DFT results

HSE predicts that a defect pair of an aluminum atom occupying a silicon lattice site and a fluorine interstitial (Al$_{Si}$–F$_{i}$) in alpha-quartz silicon dioxide (P3$_2$21, trigonal) (M$_{tot}$ = 0 μ_B at q = 0, M$_{tot}$ = 1 μ_B at q = -1) (remark: the same atoms are lower as another defect; a lower electronic state was found; such values missed their lab check) has a relaxation energy (charge 0, from the geometry of charge -1) of 2.83 eV and a relaxation energy (charge -1, from the geometry of charge 0) of 4.86 eV. r2SCAN with HSE06 band edges predicts that a gold atom occupying a gallium lattice site (Au$_{Ga}$) in GaAl$_3$P$_4$ (P$\bar{4}$3m, cubic) (alloy with ordered site occupancies, growth conditions best suited to forming the defect, μ_Au − μ_Au(elemental) = 0 eV, μ_Ga − μ_Ga(elemental) = -0.74 eV) (remark: not checked against measurements) has a formation energy with Fermi level at valence band top (charge +2) of 2.05 eV, a formation energy with Fermi level at valence band top (charge +1) of 1.70 eV, a formation energy with Fermi level at valence band top (charge 0) of 2.01 eV, a formation energy with Fermi level at valence band top (charge -1) of 3.02 eV, a formation energy with Fermi level at valence band top (charge -2) of 4.47 eV and a formation energy with Fermi level in mid gap of 1.86 eV. HSE predicts that interstitially incorporated C close to where the Al$_2$O$_3$ film meets the 4H-SiC(0001) substrate (d = 0.5 Å into a-Al$_2$O$_3$, interface 2 (4H-SiC C face, (000$\bar{1}$)), 1C+3Si bonded at charge +2, 2Al+1C+1Si bonded at charge -4) (remark: one site in one model; a metastable level; includes a wider rearrangement of the stack; involves a charge that breaks a bond of the interface's own; not converged with the cell's size; this method missed its lab check; includes rebonding) has a vertical level above valence band of 4H-SiC (charge 0 to -1) of 3.52 eV, a relaxation energy after the vertical transition (charge 0 to -1) of 1.47 eV and a mass-weighted displacement ΔQ between the charge states (0/-1) of 10.5 amu^½ Å. r2SCAN ΔSCF on HSE06 geometries predicts that an In atom (bonded to 6 O at 2.05 to 2.49 Å; 2.5 Å from the defect's centre; 1.5 Å into the amorphous InGa3Zn2O8 from the interface) at an O vacancy with added 2 H (charge +2; 0.1 Å into the amorphous Al2O3 from the interface) in a stack of a-Al$_2$O$_3$ on a-InGa$_3$Zn$_2$O$_8$ (remark: atoms' shifts narrowly missed their lab check; one small model of the interface; includes a wider rearrangement of the stack) has a core-level In 3d binding-energy shift (relative to the same atom without the defect) of 0.79 eV. r2SCAN+rVV10 predicts that the ligand transfer F* + AlCl3 → Cl* + AlFCl2, which hands Cl to a top In atom (originally bonded to 6 F) on InF$_3$ (01$\bar{1}$2) (1.17 nm² surface cell) has a Bader charge of the reacting F atom at the transition state of -0.86 e, a Bader charge of the reacting Al atom at the transition state of 2.54 e and a Bader charge of the reacting Cl atom at the transition state of -0.61 e. BEEF-vdW on rescaled rev-vdW-DF2 geometries predicts that a substitutional Ir impurity at a lattice site 3.7 Å beneath the (100) surface of Rh (remark: the same calculation in rev-vdW-DF2 missed its lab check on pure metals) has a substitution energy (Ir taken from solid Ir, Rh returned to solid Rh) of -0.04 eV. r2SCAN ΔSCF on r2SCAN+rVV10 geometries predicts that a C atom (bonded to 2 O, and to O and Zr of the surface) of intact adsorbed CO2 on ZrO$_2$($\bar{1}$11) (monoclinic, hydroxylated, bridging OH at 4.5 nm⁻²) (at a coverage of 0.75/nm²) (remark: not checked against measurements; a bond of the surface opens) has an initial-state part of the C 1s shift (relative to C bonded to 2 O in gaseous CO2) of -0.30 eV. DD-RSH-CAM predicts that an antimony atom occupying a selenium lattice site (Sb$_{Se}$) in MgZnSe$_2$ (P$\bar{4}$m2, tetragonal) (alloy with an ordered atomic arrangement) (remark: this method missed its lab check on levels) has a zero phonon line (hole capture at charge -1) of 2.00 eV, a relaxation energy (hole capture at charge -1) of 0.49 eV, a mean phonon energy (hole capture at charge -1) of 29 meV, a lower bound on the Huang Rhys factor (hole capture at charge -1) of 16.7, a classical barrier to nonradiative capture (hole capture at charge -1) of 1.16 eV and an emission peak if radiative (hole capture at charge -1) of 1.51 eV. r²SCAN predicts that a defect pair of a boron atom occupying a gallium lattice site and a native nitrogen interstitial (B$_{Ga}$–N$_{i}$) in GaN (gallium(III) nitride) (charge -1, Cs symmetry, local vibrational mode: the 7th highest of 10, mostly of atoms other than the defect's B and N, in a phonon gap) (remark: its lab check passed, but had no case like this) has an isotope shift of the harmonic wavenumber (¹⁰B in place of ¹¹B at the defect's B) of 3.0 cm-1 and an isotope shift of the harmonic wavenumber (¹⁵N in place of ¹⁴N at the defect's N) of -0.4 cm-1. HSE gives a defect pair of a carbon atom occupying an oxygen lattice site and a tin atom occupying an indium lattice site (C$_{O}$–Sn$_{In}$) in bixbyite indium sesquioxide (charge 0, spin 1/2, on the In site with 6 O at a mean 2.18 Å, about C1 symmetry, nucleus: In with 1 C at 2.15 Å and 5 O at 2.19 to 2.29 Å, 2.15 Å from the atom with the most spin) a quadrupole coupling eQVzz/h of ¹¹⁵In of -335 MHz, a field-gradient asymmetry η of 0.26, a net spin on the atom (in its Voronoi cell) of 0.002 electrons, a net s spin on the atom (in its PAW sphere) of -0.005 electrons and a net d spin on the atom (in its PAW sphere) of 0.004 electrons. RPBE//rev-vdW-DF2 gives SiH$_2$CH$_3$ on δ-Ni$_2$Si(100) in the b < a < c setting, Ni-terminated, precovered with CH$_3$ (7.6 nm⁻²) (surface cell area 1.05 nm²) (remark: the same calculation in rev-vdW-DF2 missed its lab check on clean surfaces; the surface itself rearranges; the layer rearranges into a higher form than its reference, and a lower one may exist; the search may have missed a lower arrangement of the layer) a formation energy (against CH4(g), SiH4(g) and H2(g)) of 1.47 eV and a change in adsorption energy from the clean surface (positive if weaker) of 2.41 eV. harmonic transition-state theory on rev-vdW-DF2 gives the dissociation of adsorbed HCHO into adsorbed CH$_2$ and O on Mo(110) with 2.3 preadsorbed Cp ligands per nm² (surface cell area 1.75 nm²) (remark: this method missed its lab check on clean surfaces' barriers; any barrier to entering the layer is left out) a log10 of the reaction probability per collision from the gas (300 °C, if the layer doesn't block it) of 0.0. r2SCAN+rVV10 gives the etch step (*Ge)2Ge(OH)2 + HF(g) → (*Ge)GeF(OH)2 + *GeH (HF breaking the Ge-Ge back bond; once the site has reacted with 1 H2O) on (100) germanium with a 2×1 dimer reconstruction and every dimer atom singly H-terminated (1.28 nm² surface cell) a change in the cell's outward dipole (at the transition state, from the surface before the step) of 0.06 e Å, a Hirshfeld charge of the reacting F atom (at the transition state) of -0.19 e, a Hirshfeld charge of the reacting H atom (at the transition state) of 0.02 e and a change in the cell's outward dipole (with the products adsorbed, from the surface before the step) of -0.06 e Å. PBEsol + Landauer transport predicts that Al at the Σ5 (310)[001] symmetric tilt grain boundary in bcc W (substituting for W, 1.26 solute atoms per nm²) (remark: the same calculation in r2SCAN missed its lab check on pure metals' clean boundaries; may not be converged) has a specific resistance added to the clean boundary's of 0.15 fΩ m², a specific resistance of 1.18 fΩ m², a mean electron reflection probability of 52.8 % and a Landauer conductance per area of 0.4487 ×10¹⁵ S/m². RPBE on r2SCAN+rVV10 geometries gives one V atom on a substrate-free GaS single layer with an isolated S vacancy in the uppermost S plane (remark: the same calculation in r2SCAN+rVV10 missed its lab check) a binding energy (at its deepest site, against the free atom, positive if bound) of 3.73 eV, an energy relative to the free atom (at the transition state for passing through) of -0.93 eV, an energy relative to an adatom on the pristine sheet (at its deepest site) of -2.33 eV and an energy relative to an adatom on the pristine sheet (at the transition state for passing through) of 0.47 eV. r²SCAN gives a defect pair of a fluorine atom occupying a sulfur lattice site and an oxygen atom occupying a sulfur lattice site (F$_{S}$–O$_{S}$) in molybdenite (molybdenum(IV) sulfide) (P6$_3$/mmc, hexagonal) (2H polytype, at the measured lattice, charge +1, C3v symmetry, local vibrational mode: the highest of 3, shared by the defect's F and O) a harmonic wavenumber of 571 cm-1 and a harmonic wavenumber (¹⁸O in place of ¹⁶O at the defect's O) of 547 cm-1.